Simulation summary

monoclinic potassium hydrogen disilicate (space group C2/m, #12)
functional: r2SCAN, of the electrons alone, at long wavelengths
refractive index: 1.505
refractive index anisotropy (Δn): 0.048
experiment: KSi2O4(OH) (orthorhombic): refractive index = 1.53 (at 589 nm, single value)

kaolinite Al2Si2O5(OH)4
functional: r2SCAN, of the electrons alone, at long wavelengths
refractive index: 1.571
refractive index anisotropy (Δn): 0.015
experiment: refractive index = 1.563 (kaolinite, at 589 nm), size of the birefringence = 0.007 (kaolin)

orthorhombic La4O4Se3 (space group Amm2, #38)
functional: r2SCAN, of the electrons alone, at long wavelengths
refractive index: 2.669
refractive index anisotropy (Δn): 1.087

Ca2PbSnTe4 (space group P4/mmm)
functional: HSE06, of the electrons alone, at long wavelengths
refractive index: 3.977
refractive index anisotropy (Δn): 0.201